Computed values

r2SCAN-D4/SMD//B3LYP-D4 run on the aqueous cleavage of the Si-N bond of Si(NH2)3-NH2 (a cluster model of silicon nitride) by OH⁻, 4 further explicit waters, etchant at 1 mol/L, associative path (remark: this method missed its lab check; ωB97M-V's Si-N barriers are far below those from measured etch rates) finished: Δ‡G at 25 °C (greatest increase from the reactants or any preceding local minimum) = 56.8 kJ mol⁻¹, decadic logarithm of the Eyring–Polanyi rate per bond in s⁻¹ at 25 °C with etchant at 1 mol dm⁻³ = 2.8
r2SCAN-D4/SMD//B3LYP-D4 run on oxidative attack of H2O2 on the In–P bond of the In(OH)2(H2O)–PH2 cluster model of InP in water, 3 additional explicit water molecules, 1 M etchant, stepwise oxidation, alternative to the lowest pathway found (remark: this method missed its lab check; the metal has fewer neighbors than in many solids, so may react far more easily than its film; the metal may hold too few waters; ωB97M-V's barriers on metals are below measured ones) finished: Δ‡G at 25 °C (greatest increase from the reactants or any preceding local minimum) = 73.5 kJ mol⁻¹